At the r²SCAN level, tetragonal CaSbO$_2$I (I4mm, tetragonal) shows a magnetic moment per atom of 0.0 μB per atom.
At the r²SCAN level, NaBe2(BO3)F2 (R32) shows a magnetic moment per atom of 0.0 μB per atom.
According to r2SCAN+rVV10, monoclinic Hg$_2$BO$_3$ (C2, monoclinic) has a magnetic moment per atom of 0.0 μB per atom.
According to r²SCAN, cubic MgNiPdSn (F$\bar{4}$3m, cubic) has a magnetic moment per atom of 0.0 μB per atom.
At the r²SCAN level, CaRh2Sn (Fm-3m) shows a magnetic moment per atom of 0.0 μB per atom.
According to r²SCAN, tetragonal Mg$_2$CoH$_5$ (I4mm, tetragonal) has a magnetic moment per atom of 0.0 μB per atom.
At the PBEsol level, ThRh2Pb (Fm-3m) shows a magnetic moment per atom of 0.0 μB per atom.
At the r²SCAN level, MgCo2B2 (Cmmm) shows a magnetic moment per atom of 0.0 μB per atom.
At the r2SCAN+D3 level, SbF3 (Pnma) shows a magnetic moment per atom of 0.0 μB per atom.
At the r²SCAN level, tetragonal CsRuIrAs$_2$ (I$\bar{4}$m2, tetragonal) shows a magnetic moment per atom of 0.0 μB per atom.
According to r²SCAN, trigonal KCeNi$_2$P$_2$ (P$\bar{3}$m1, trigonal) has a magnetic moment per atom of 0.0 μB per atom.
At the optB86b-vdW level, RbPd2Se3 (R-3m) shows a magnetic moment per atom of 0.0 μB per atom.
According to r²SCAN, tetragonal Ce$_2$BiON (I$\bar{4}$m2, tetragonal) has a magnetic moment per atom of 0.0 μB per atom.
According to r2SCAN+rVV10, orthorhombic SbSBr (Pnma, orthorhombic) has a magnetic moment per atom of 0.0 μB per atom.
According to r2SCAN+rVV10, orthorhombic Ta$_2$Be$_2$Si (Cmcm, orthorhombic) has a magnetic moment per atom of 0.0 μB per atom.
At the r²SCAN level, LiCaSb (P63mc) shows a magnetic moment per atom of 0.0 μB per atom.
According to r2SCAN+rVV10, RbBiTi2O6 (P4/mmm) has a magnetic moment per atom of 0.0 μB per atom.
At the r²SCAN level, tetragonal Y$_2$Au$_2$In (P4/mbm, tetragonal) shows a magnetic moment per atom of 0.0 μB per atom.
At the r2SCAN+U level, tetragonal K$_2$NiF$_5$ (P4/mmm, tetragonal) shows a magnetic moment per atom of 0.0 μB per atom.
According to r²SCAN, tetragonal LaNi$_2$N$_2$ (I$\bar{4}$m2, tetragonal) (remark: the magnetic order is undecided) has a magnetic moment per atom of 0.0 μB per atom.
At the r²SCAN level, Ni3Ga7 (Im-3m) shows a magnetic moment per atom of 0.0 μB per atom.
According to r2SCAN+rVV10, Na4H2Cl (R-3m) has a magnetic moment per atom of 0.0 μB per atom.
At the r²SCAN level, monoclinic PbUO$_2$F$_4$ (C2/m, monoclinic) shows a magnetic moment per atom of 0.0 μB per atom.
According to r²SCAN, tetragonal ordered Zr$_{0.5}$Ti$_{0.5}$N (I4$_1$/amd, tetragonal) has a magnetic moment per atom of 0.0 μB per atom.
At the r²SCAN level, rhombohedral BeAl$_2$O$_4$ (R32, rhombohedral) shows a magnetic moment per atom of 0.0 μB per atom.
According to r²SCAN, Zr5CdPb3 (P63/mcm) has a magnetic moment per atom of 0.0 μB per atom.
According to r²SCAN, hexagonal Mg$_3$NiAl$_3$Si$_2$ (P$\bar{6}$2m, hexagonal) has a magnetic moment per atom of 0.0 μB per atom.
According to r²SCAN, trigonal ScAg$_3$Hg$_2$O$_2$ (P$\bar{3}$m1, trigonal) has a magnetic moment per atom of 0.0 μB per atom.
At the r²SCAN level, matteuccite (NaHSO$_4$·H$_2$O) shows a magnetic moment per atom of 0.0 μB per atom.
At the HSE06+D3 level, monoclinic CuI (C2/m, monoclinic) shows a magnetic moment per atom of 0.0 μB per atom.
According to r²SCAN, rhombohedral NaSn$_2$P$_2$ (R$\bar{3}$m, rhombohedral) has a magnetic moment per atom of 0.0 μB per atom.
According to r²SCAN, cubic Rh$_3$SnH (Pm$\bar{3}$m, cubic) has a magnetic moment per atom of 0.0 μB per atom.